{"formula": "P-31c Ti6O(0001) on P-3m1 SnS2(0001)", "xc": "r2SCAN+rVV10", "remark": "this method failed a lab check: work of separation", "work of separation [J/m²]": 3.97}
{"formula": "orthorhombic AuSn₄ (010)/rock-salt NaI (100) stack", "xc": "r2SCAN+rVV10", "remark": "this method failed a lab check: work of separation", "work of separation [J/m²]": 0.32}
{"formula": "Al (111) on ζ-Fe2N-structured W₂C (111)", "xc": "r2SCAN+rVV10", "remark": "this method failed its lab check", "work of separation [J/m²]": 3.18, "work of adhesion (at most twice the metal's surface energy) [J/m²]": 2.06, "contact angle [degrees]": 0}
{"formula": "hexagonal Zr (10-10)/tetragonal Ga₂Te₅ (100) stack", "xc": "r2SCAN+rVV10", "remark": "this method failed a lab check: work of separation", "work of separation [J/m²]": 2.89}
{"formula": "cubic SiGe (110)/monoclinic ScAl₃N₄ (010) [wurtzite (11-20)] stack", "xc": "r2SCAN+rVV10", "work of separation [J/m²]": 1.81, "shortest distance across [Å]": 1.77, "interface dipole [eV]": 1.94}
{"formula": "Li (110) on Mo-terminated A15-structured Mo₃Si (110)", "xc": "r2SCAN+rVV10", "work of separation [J/m²]": 2.34, "work of adhesion (at most twice the metal's surface energy) [J/m²]": 1.10, "contact angle [degrees]": 0, "spacing [Å]": 1.58}
{"formula": "Pmn21 Cu2ZnSiS4(010) on P42/mbc PdSe(100)", "xc": "r2SCAN+rVV10", "work of separation [J/m²]": 1.01, "shortest distance across [Å]": 2.35, "interface dipole [eV]": -0.62}
{"formula": "Pmmn Cu3Sn(100) on P63/mmc Ti2AlN(0001)", "xc": "r2SCAN+rVV10", "work of separation [J/m²]": 3.84, "shortest distance across [Å]": 2.51, "contact potential [eV]": -0.14}